Simulation summary

LAK on r²SCAN geometries gives an O atom (bonded to 1 In and 2 Ga at 1.86 to 2.22 Å) in amorphous 1:3:2 indium-gallium-zinc oxide (undefected host, quenched structure no. 4) (remark: such values missed their lab check; a learned potential made the glass) a quadrupole coupling C_Q of ¹⁷O of 5.34 MHz. r²SCAN ΔSCF on r²SCAN+rVV10 geometries predicts that a C atom (in C2H5S; bonded to 2 H, C and S) of reacted EtSH (split into C2H5S (on Zn) and H (on O)) on clean a-InGaZnO4 slab (θ = 0.86 nm⁻²) (remark: not checked against measurements; one small patch, and a learned potential made the glass; other products may be lower) has a core-level C 1s binding-energy shift (relative to C bonded to 2 H, C and S in gaseous EtSH) of -0.44 eV, an initial-state part of the C 1s shift (relative to C bonded to 2 H, C and S in gaseous EtSH) of 1.02 eV and a final-state (screening) part of the C 1s shift (relative to C bonded to 2 H, C and S in gaseous EtSH) of -1.46 eV. rev-vdW-DF2 predicts that a (310) slab of CoSi (space group No. 198) (outer planes as cut: Co/Si/Co/Co at depths of 0.0/0.3/0.4/0.5 Å) (remark: not checked against measurements) has a work function of 4.68 eV. When CoSi (P213) is measured, the work function is 4.87 eV (polycrystal). RPBE on r²SCAN geometries gives Na on W's site in amorphous W2C (mean over sites) (remark: not checked against measurements; a learned potential made the glass; only 2 sites gave a value; sites were chosen for an easy hop of the host's atom) a binding energy to a neighbouring W vacancy (positive if they attract) of -0.04 eV. r²SCAN+rVV10//rev-vdW-DF2 predicts that Ni(CH2CHCH2)Cp adsorbed on Si-terminated NiSi2(111) precovered with 5.2 I per nm² (A = 1.15 nm²) (remark: the same calculation in rev-vdW-DF2 missed its lab check on clean surfaces) has a formation energy (against Ni(CH2CHCH2)Cp(g)) of -1.14 eV. r2SCAN gives Zr on Ga's site at the coherent twin boundary on (111) in GaSb (space group F-43m) (a rotation twin, charge +1) a Bader charge of Zr (on the site nearest the fault plane) of 1.54 e, a distance from Zr to its nearest atom (on the site nearest the fault plane) of 2.797 Å, a Bader charge of Zr (far from the fault) of 1.55 e and a distance from Zr to its nearest atom (far from the fault) of 2.808 Å. LAK on r²SCAN geometries predicts that an In atom (bonded to 6 O; to 5 O without the defect; 2.55 Å from the defect) at interstitial H (charge -1; as a hydroxyl; nearest metals Zn at 2.3 Å, Zn at 2.4 Å, In at 2.5 Å, Zn at 2.8 Å and Zn at 3.1 Å) in amorphous 1:1:2 indium-gallium-zinc oxide (remark: such values missed their lab check, which had only other elements; a learned potential made the glass; metals trap two of the electrons, and in HSE06 such forms are almost never as stable as charge +1) has a quadrupole coupling C_Q of ¹¹⁵In of -127 MHz. r2SCAN gives an O atom (bonded to 3 In and 1 Zn; 3.64 Å from the defect) at interstitial H (charge -1; as a hydroxyl; nearest metals Zn at 2.4 Å, In at 2.5 Å, In at 2.6 Å, In at 2.9 Å and In at 3.1 Å) in amorphous 5:1:3 indium-gallium-zinc oxide (remark: not checked against measurements; a learned potential made the glass; it may ionize in a larger cell; metals trap two of the electrons, and in HSE06 such forms are almost never as stable as charge +1; includes a lasting rearrangement of the glass; without the cell's charged background, about 0.2 eV higher per unit of positive charge; with the core hole its sign may differ) an initial-state O 1s binding-energy shift (relative to its element's mean in the defect-free film) of 0.45 eV and an initial-state O 1s binding-energy shift (relative to the same atom without the defect) of -0.60 eV.